First-principles data

With r²SCAN, we obtain for a (20$\bar{2}$1)-oriented surface of NiAs-type IrSn a surface energy of 1.55 J/m².
Calculations on a (131)-oriented surface of Bi$_2$TeO$_6$ (Cmce) with HSE06, as a correction to r2SCAN+rVV10 (remark: about 1.8 eV less on a face of like energy; the crystal distorts in a learned potential) yield an ionisation energy by HSE06 of 7.48 eV and an electron affinity by HSE06 at the most stable face of 4.43 eV.
With r²SCAN, we obtain for Ca3MgO4 (Pm-3m) a shear modulus of 88 GPa and a Young's modulus of 215 GPa.
Calculations on BaY$_2$O$_4$ (barium yttrium oxide) (Pnma) with G0W0 from r2SCAN, before the exciton yield a theoretical band gap by G0W0, before the exciton of 5.48 eV.
Calculations on Y$_2$MgNi$_2$ (P4/mbm) with r²SCAN yield a shear modulus of 29 GPa and a Young's modulus of 76 GPa.
Calculations on interstitial Ag in α-quartz SiO2 (P3221) with r2SCAN, against HSE06's band edges yield a defect's donor level, below the conduction-band bottom of 1.79 eV, a defect's deepest level, from the nearer band edge of 1.79 eV and a defect's acceptor level, above the valence-band top of 5.99 eV.
With r²SCAN, we obtain for Sc4TiN5 (I4/mmm) a density of 4.52 g/cm³, an energy above competing phases of 15 meV/atom, a cohesive energy of 6.59 eV/atom and a states at Fermi level of 0.15 per eV per atom.
Calculations on a (001)-oriented surface of PbCeN (P4/nmm) with r²SCAN yield a surface energy of 0.62 J/m².
Calculations on NiAl2S4 (P-3m1) with r2SCAN+rVV10 yield a volume of 19.3 Å³ per atom.
Calculations on BaMg4Si2 (P42/mnm) with r²SCAN yield a bulk modulus of 48 GPa.
With rev-vdW-DF2, we obtain for TmHI$_2$ (P6$_3$/mmc) a density of 6.90 g/cm³ and an energy above competing phases of -53 meV/atom.
With r2SCAN+rVV10, we obtain for Ag$_8$ZrTe$_6$ (R$\bar{3}$) a shear modulus of 19 GPa and a Young's modulus of 49 GPa.
Calculations on Pd$_2$BiSb (P$\bar{6}$m2) with r2SCAN+rVV10 yield a formation energy of -0.36 eV per atom.
With r²SCAN, we obtain for Nb$_3$SbTe$_3$ (P6$_3$/m) a formation energy of -0.50 eV per atom.
With G0W0 from r2SCAN (with r2SCAN's spin-orbit coupling added), we obtain for Ag$_2$MgGeTe$_4$ (I$\bar{4}$) a theoretical least direct gap by G0W0 with spin-orbit coupling of 1.04 eV and a theoretical excess of the least direct gap over the band gap by G0W0 with spin-orbit coupling of 0.00 eV.
With HSE, we obtain for Zn$_4$TeSe$_3$ (R3m) a theoretical least direct gap of 1.52 eV.